At the PBE level, Cd3ZnSSe3 in Pm, #6 (+2.4% isotropic strain within the (001) plane) shows a longest Zn bond length in the first coordination shell of 2.580 Å and a strain component in the direction normal to (001) of -2.304 %.
According to PBEsol, CdZnW2O8 in P2 (-3% biaxial strain in the (010) plane) has a longest Zn bond length in the first coordination shell of 2.374 Å and a strain component in the direction normal to (010) of 3.943 %.
At the r²SCAN level, MgZnO2 in C2/m (+3% uniaxial strain along [010]) shows a longest Zn bond length in the first coordination shell of 2.171 Å and a mean lateral strain ε_lat of -0.706 %.
According to PBEsol, Zn4SSe2Te in Pmm2, #25 has a longest Zn bond length in the first coordination shell of 2.577 Å.
According to PBEsol, ZnSiO3 in Imm2, #44 (-1.2% [100] uniaxial strain) has a longest Zn bond length in the first coordination shell of 2.034 Å and a mean lateral strain ε_lat of 0.267 %.
At the PBEsol level, MgZn2O3 in Cmc21 (+1.5% biaxial strain in the (001) plane) shows a longest Zn bond length in the first coordination shell of 1.996 Å and a strain component in the direction normal to (001) of -1.687 %.
According to PBE, ZnCdBi4O12 in Pm, #6 (+0.8% isotropic strain within the (100) plane) has a longest Zn bond length in the first coordination shell of 2.244 Å and a strain component in the direction normal to (100) of -0.654 %.
At the PBEsol level, LaZnSn in Ima2, #46 (-1.6% [010] uniaxial strain) shows a longest Zn bond length in the first coordination shell of 2.657 Å.